Calculated properties

Calculations on CsMg4PAs2 (P4/mmm) (-1% biaxial strain in the (100) plane) with DFT-HSE06 yield a lowest zone-centre optic mode frequency (negative when imaginary) of 42.10 1/cm.